First-principles data

## gaseous Ni(NH2), name: amidonickel
ωB97M-V//ωB97X-D3(BJ) results
remark: a ground state's spin is unsure
Ni 4s contribution to the orbital occupied by the extra electron at the optimized anion geometry: 60 %
N 2p contribution to the orbital occupied by the extra electron at the optimized anion geometry: 8 %
N 2s contribution to the orbital occupied by the extra electron at the optimized anion geometry: 5 %
Ni 3d contribution to the orbital occupied by the extra electron at the optimized anion geometry: 4 %
portion of the geometry-optimised anion's extra-electron orbital falling outside the shells occupied in the free atoms: 23 %
r_rms (added-electron orbital, anion at its optimized geometry): 2.3 Å